Calculations on CaAu₄Si₂ (calcium gold silicide) in #65 with DFT-r2SCAN yield a G of 26 GPa and a Young modulus of 72 GPa.
With DFT-r2SCAN, we obtain for Sc3Pd4 in R-3 a G of 28 GPa and a Young modulus of 78 GPa.
With DFT-r2SCAN, we obtain for intermetallic Sc₃Cu₂Ga in #164 a G of 44 GPa and a Young modulus of 114 GPa.
With r2SCAN+rVV10, we obtain for ordered CdTe₀.₈Se₀.₂ in #160 a G of 14 GPa and a Young modulus of 37 GPa.
With r2SCAN+rVV10, we obtain for CuSn₂As₃ (copper tin arsenide) in #9 a G of 33 GPa and a Young modulus of 84 GPa.
With r2SCAN+U, we obtain for Ag₂CuRuO₄ (silver copper ruthenium oxide) in #10 a G of 28 GPa and a Young modulus of 79 GPa.
With DFT-r2SCAN, we obtain for ordered Cu₂Se₂.₅S₀.₅ in #59 a G of 15 GPa and a Young modulus of 42 GPa.
With r2SCAN+rVV10, we obtain for Hf₂Sb₃Te in #11 a G of 40 GPa and a Young modulus of 104 GPa.
With r2SCAN+rVV10, we obtain for Ag4TeS5 in I4/m a G of 25 GPa and a Young modulus of 67 GPa.
With DFT-r2SCAN, we obtain for Sc2HfS4 in Cmmm a G of 55 GPa and a Young modulus of 134 GPa.
Calculations on Sc2AlSi in Amm2 with DFT-r2SCAN yield a G of 59 GPa and a Young modulus of 145 GPa.
Calculations on Sc₈HfN₆ (scandium hafnium nitride) in #148 with DFT-r2SCAN yield a G of 78 GPa and a Young modulus of 197 GPa.
With DFT-r2SCAN, we obtain for intermetallic Th₂Cu₇Ga₃ in #10 a G of 59 GPa and a Young modulus of 154 GPa.
With DFT-r2SCAN, we obtain for SrLaCuSi₃ (strontium lanthanum copper silicide) in #65 a G of 61 GPa and a Young modulus of 146 GPa.
With DFT-r2SCAN, we obtain for LaHfN₂ (lanthanum hafnium nitride) in #166 a G of 125 GPa and a Young modulus of 309 GPa.
Calculations on Sr₄Cu₂O₇ (strontium copper oxide) in #14 with r2SCAN+U yield a G of 59 GPa and a Young modulus of 150 GPa.
Calculations on NiAs-type RhTe with r2SCAN+rVV10 yield a G of 40 GPa and a Young modulus of 111 GPa.
With DFT-PBEsol, we obtain for LaCuSi (lanthanum copper silicide) in #194 a G of 46 GPa and a Young modulus of 117 GPa.
With DFT-r2SCAN, we obtain for Li8CaZn4 in I4/mmm a G of 14 GPa and a Young modulus of 36 GPa.
With DFT-r2SCAN, we obtain for NaInW₂O₈ (sodium indium tungsten oxide) in #13 a G of 46 GPa and a Young modulus of 118 GPa.
Calculations on Sr₂MnAs₂ (strontium manganese arsenide) in #72 with r2SCAN+rVV10 yield a G of 27 GPa and a Young modulus of 69 GPa.
With DFT-r2SCAN, we obtain for Pb₂MgUO₆ (lead magnesium uranium oxide) in #14 a G of 42 GPa and a Young modulus of 109 GPa.
With DFT-r2SCAN, we obtain for L12 MnZn₃ a G of 60 GPa and a Young modulus of 149 GPa.
Calculations on intermetallic ScCo₂Sn in #225 with DFT-r2SCAN yield a G of 88 GPa and a Young modulus of 213 GPa.